orthorhombic ScHf₂Al₃ (Imma)
functional: HSE06
theoretical band gap: 0.00 eV

(100)-oriented orthorhombic AuAg₂ surface (Immm), 5.7 Å film
functional: r2SCAN
remark: doubtful
density of states within about 0.2 eV of the Fermi level: 0.346 states/eV per atom

(100)-oriented tetragonal SrPtAuSn₂ surface (P4/nmm), 7.0 Å film
functional: TASK
remark: doubtful
density of states within about 0.2 eV of the Fermi level: 0.420 states/eV per atom

tetragonal NaBe₄As₃ (P4/mmm), neutral H at an interstitial site (Hᵢ), 64-atom cell
functional: r²SCAN+D3(BJ)
net spin moment of the cell: 1 μB